Computed values

compound  space group  functional  volume per atom [Å³/atom]
Rb2Na2HgBi2  R-3m  DFT (PBE)  44
Y3NiPd2Tl3  P-62m  r2SCAN meta-GGA  21